Calculated properties

Formula, Case, Theory, Remark, E_m for migration 10 Å away from the lowest-energy site [eV]
amorphous La2O3 with one added Sn atom, "charge +2, mean over cells", PBEsol on r2SCAN geometries, "not checked against measurements; a learned potential made the glass; a saddle is unconfirmed; a lower path may be missing; the glass settles at the lowest site, which raises the barrier", 4.58
amorphous Ta2O5 with one added Ag atom, "charge +1, mean over cells", PBEsol on r2SCAN geometries, not checked against measurements; a learned potential made the glass; a lower path may be missing, 1.09
"interstitial Ir in phosphosilicate glass, one P to every eight Si", "charge 0, mean over cells", HSE06 on r2SCAN geometries, not checked against measurements; the glass is a bond-switching model; a lower path may be missing, 2.68
extra lanthanum atom in compacted amorphous SiO2, "charge +1, mean over cells", HSE06 on r2SCAN geometries, not checked against measurements; the glass is a bond-switching model, 3.32
an extra Sc atom in organosilicate glass (SiCOH) with one methyl group to three Si, "charge +1, mean over cells", r2SCAN, not checked against measurements; the glass is a bond-switching model; a saddle is unconfirmed; an electronic state is unsure, 2.79
added gallium atom in amorphous SiO2 of low density, "charge +1, mean over cells", DD-PBE0 on r2SCAN geometries, not checked against measurements; the glass is a bond-switching model, 0.39
amorphous WO3 with one added La atom, "charge +3, mean over cells", PBEsol on r2SCAN geometries, "not checked against measurements; a learned potential made the glass; may be too low, as a lower state was found; a lower path may be missing", 2.07
amorphous Ta3N5 with one added Ni atom, "charge +2, mean over cells", DD-PBE0 on r2SCAN geometries, not checked against measurements; a learned potential made the glass; a lower path may be missing; an electronic state is unsure, 2.24
amorphous Zr2Al2O7 with one added Ni atom, "charge 0, mean over cells", DD-PBE0 on r2SCAN geometries, not checked against measurements; a learned potential made the glass; charge or spin leaves the guest in some cells; an electronic state is unsure, 1.86